formula & symmetry & functional & result \\
\hline
monoclinic ordered IrGe0.5Si0.5 & P21/m & r2SCAN meta-GGA & Si 3p orbital occupancy per atom 2.6; EF-referenced center of mass of the occupied Si 3p partial DOS -4.55 eV \\
tetragonal Ac3N6V2 & I4/mmm & r2SCAN meta-GGA & Ac 6d orbital occupancy per atom 1.3; EF-referenced center of mass of the occupied Ac 6d partial DOS -3.73 eV; Ac 5f orbital occupancy per atom 0.4; EF-referenced center of mass of the occupied Ac 5f partial DOS -3.33 eV; V 3d orbital occupancy per atom 3.1; EF-referenced center of mass of the occupied V 3d partial DOS -4.08 eV \\